Calculated properties

PtZn3 (P63/mmc) by PET-MAD-S 1.6 (machine-learned potential) => lowest optical phonon at the zone centre (negative if imaginary) 69.22 cm⁻¹
O₃Rb₂Te (P321), +1.5% biaxial strain in (0001), no Poisson relaxation by PET-OMAD-S (machine-learned potential) => lowest optical phonon at the zone centre (negative if imaginary) 47.01 cm⁻¹
Hf2S (P63/mmc), +1.5% biaxial strain in the (0001) plane by r²SCAN => lowest optical phonon at the zone centre (negative if imaginary) 79.13 cm⁻¹
InS (R3m) by rVV10 => lowest optical phonon at the zone centre (negative if imaginary) 45.11 cm⁻¹, mean lattice thermal conductivity at 300 K 9.349 W/(m K), lattice thermal conductivity across the c axis at 300 K 12.95 W/(m K), lattice thermal conductivity along the c axis at 300 K 2.152 W/(m K), mean lattice thermal conductivity at 300 K with a single isotope of each element 9.417 W/(m K)
O₂SeY₂ (P-3m1) by r²SCAN => lowest optical phonon at the zone centre (negative if imaginary) 139.3 cm⁻¹, mean lattice thermal conductivity at 300 K 15.23 W/(m K), lattice thermal conductivity across the c axis at 300 K 15.94 W/(m K), lattice thermal conductivity along the c axis at 300 K 13.80 W/(m K), mean lattice thermal conductivity at 300 K with a single isotope of each element 15.85 W/(m K)
Br₆K₂LaRb (R3), (0001) plane strained biaxially by -1% by r²SCAN => lowest optical phonon at the zone centre (negative if imaginary) 34.00 cm⁻¹, mean electronic relative permittivity 2.554, long-wavelength refractive index (mean over directions) 1.598, birefringence (extraordinary less ordinary index) 0.000
ordered Mg₀.₅Cd₀.₂₅Zn₀.₂₅Se (P-4m2), (110) plane strained biaxially by +1% by r²SCAN => lowest optical phonon at the zone centre (negative if imaginary) 43.30 cm⁻¹, mean electronic relative permittivity 5.215, long-wavelength refractive index (mean over directions) 2.284
BiO₄Sb (I4₁/a), using the BiVO₄ cell parameters by r²SCAN => lowest optical phonon at the zone centre (negative if imaginary) 28.71 cm⁻¹
HfTaNbSi6 (P2) by GGA-PBEsol => lowest optical phonon at the zone centre (negative if imaginary) 98.70 cm⁻¹, electron-phonon coupling constant λ 0.237, electrons' mean free path at 300 K 16.80 nm
AlPdSn (F-43m) by HSE03 => lowest optical phonon at the zone centre (negative if imaginary) 172.3 cm⁻¹
VTl2F4 (I4/mmm) by r²SCAN => lowest optical phonon at the zone centre (negative if imaginary) 35.15 cm⁻¹
Mg₂MoO₅ (Cmcm) by SevenNet-0 (machine-learned potential) => lowest optical phonon at the zone centre (negative if imaginary) -111.9 cm⁻¹